Calculations on H2O adsorbed on a full inhibitor layer of 1,2,4-triazole (bound by triazole + OH* → C2H2N3* + H2O; 3.4 per nm²) on amorphous SiO2 with 4.1 OH per nm² (1.45 nm² cell, gas at 10 Pa) with transition-state theory on ωB97M-V//r2SCAN+rVV10 (remark: r2SCAN+rVV10 missed its lab check on layers' densities and losses; one patch of a glass that a learned potential made; the slab has a lower form) yield a log10 θ_mol,eq (fractional, non-reactive) at 250 °C of -7.7.
With transition-state theory on rev-vdW-DF2//r2SCAN+rVV10, we obtain for tricarbonyl(trimethylenemethane)ruthenium adsorbed on a full inhibitor layer of ethanol (bound by EtOH → C2H5O* + ½ H2; 5.9 per nm²) on clean Mo(110) (at a gas pressure of 10 Pa, in a 1.54 nm² simulation cell) (remark: not checked against measurements; it binds more strongly between the inhibitors; with estimated vibrations) a log10 θ_mol,eq (fractional, non-reactive) at 250 °C of -11.0.
With transition-state theory on rev-vdW-DF2//r2SCAN+rVV10, we obtain for MoCl5 adsorbed on a full inhibitor layer of ethanol (bound by EtOH → C2H5O* + ½ H2; 6.7 per nm²) on clean W(110) (at a gas pressure of 10 Pa, in a 1.48 nm² simulation cell) (remark: not checked against measurements; each molecule is taken to wait as the bound ion; the adsorbed precursor is ionized, so this holds only at about one per cell; with estimated vibrations) a log10 θ_mol,eq (fractional, non-reactive) at 400 °C of -1.2.
Calculations on tricarbonyl(trimethylenemethane)ruthenium adsorbed on a full inhibitor layer of CF3COOH (bound by CF3COOH → C2O2F3* + ½ H2; 6.1 per nm²) on clean Cu(111) (at a gas pressure of 10 Pa, in a 1.48 nm² simulation cell) with transition-state theory on optB88-vdW//r2SCAN+rVV10 (remark: not checked against measurements; with estimated vibrations) yield a log10 θ_mol,eq (fractional, non-reactive) at 250 °C of -10.3.
With transition-state theory on rev-vdW-DF2//r2SCAN+rVV10, we obtain for bis(dimethylamino)dimethylsilane adsorbed on β-Si3N4(0001) surface terminated with 6.0 OH nm⁻² and 6.0 NH nm⁻² (at a gas pressure of 10 Pa, in a 1.50 nm² simulation cell) (remark: not checked against measurements; the slab has a lower form) a log10 θ_mol,eq (fractional, non-reactive) at 250 °C of -5.9.
With transition-state theory on HSE06-D3(BJ)//r2SCAN+rVV10, we obtain for tetrakis(dimethylamido)hafnium adsorbed on a full inhibitor layer of acetic acid (bound by AcOH + OH* → C2H3O2* + H2O; 4.1 per nm²) on a-TiO2 slab with 4.1 surface OH per nm² (at a gas pressure of 10 Pa, in a 1.46 nm² simulation cell) (remark: not checked against measurements; one patch of a glass that a learned potential made; with estimated vibrations) a log10 θ_mol,eq (fractional, non-reactive) at 250 °C of -9.2.
With transition-state theory on rev-vdW-DF2//r2SCAN+rVV10, we obtain for H2 adsorbed on a full inhibitor layer of (dimethylamino)trimethylsilane (bound by SiMe3(NMe2) → SiC5H14N* + ½ H2; 1.9 per nm²) on clean Ru(0001) (at a gas pressure of 10 Pa, in a 1.57 nm² simulation cell) (remark: r2SCAN+rVV10 missed its lab check on layers' densities and losses; includes a rearrangement of the surface; the adsorbed molecule has a nearly broken bond) a log10 θ_mol,eq (fractional, non-reactive) at 250 °C of -9.0.
Calculations on W(CO)6 adsorbed on a full inhibitor layer of butanethiol (bound by BuSH → C4H9S* + ½ H2; 5.6 per nm²), less one molecule per cell, on bare TiN(100) slab (at a gas pressure of 10 Pa, in a 1.78 nm² simulation cell) with transition-state theory on rev-vdW-DF2//r2SCAN+rVV10 (remark: not checked against measurements; a structure isn't fully relaxed; the reference layer relaxed to a lower form; with estimated vibrations) yield a log10 θ_mol,eq (fractional, non-reactive) at 250 °C of -9.8.